DFT results

A (001)-oriented film of Co2Pt (approximately 11 Å thick, with Rh on the outermost Co sites) was studied in r2SCAN, where its magnetic moment per atom equals 1.3 μ_B/atom.